Calculated properties

Q: What does PBEsol give for V_Co (q = 0) in CoNiCu in I4mm (periodic cell with 27 atoms)?
A: The mean outward shift of the defect site's first shell of neighbours is -0.015 Å and the largest shift of a host atom is 0.055 Å.

Q: What does PBE give for Sn_Si (q = 0) (site 2 of 2) in Mg₄ZrSnSi₂N₈ in P1 (periodic cell with 32 atoms)?
A: The mean outward shift of the defect site's first shell of neighbours is 0.263 Å and the largest shift of a host atom is 0.283 Å.

Task: estimate the PBEsol result for V_C (q = 0) in Ca₂Y₂CAs₂ in P6̄m2 (periodic cell with 28 atoms).
Answer: mean outward shift of the defect site's first shell of neighbours 0.135 Å and largest shift of a host atom 0.170 Å

Q: What does PBE give for a neutral Y-on-Ba antisite in Ba2YNbO6 in Fm-3m (30-atom cell)?
A: The mean outward shift of the defect site's first shell of neighbours is -0.118 Å and the largest shift of a host atom is 0.188 Å.